Simulation summary

We ran GGA-PBEsol on V3Mn4Si (space group R-3m) (+2% uniaxial strain along [1-100], other dimensions held) and found that its average nearest-neighbor distance is 2.429 Å, its distance from vanadium to the closest atom in its first coordination shell is 2.413 Å and its longest V bond length in the first coordination shell is 2.891 Å.
When CaCO₃ (space group Pmmn) (fixed SrCO₃ cell) is calculated with r2SCAN meta-GGA (remark: doubtful), the direction-averaged hole mass mh (harmonic mean) is 1.837 m₀.
When VGeO4 (space group I-4) is calculated with GGA-PBEsol (remark: without LO-TO splitting), the ω_max(Γ) is 832 cm⁻¹.
When the calcium phosphide Ca₅P₈ (space group C2/m) is calculated with r2SCAN meta-GGA, the direction-averaged hole mass mh (harmonic mean) is 0.649 m₀.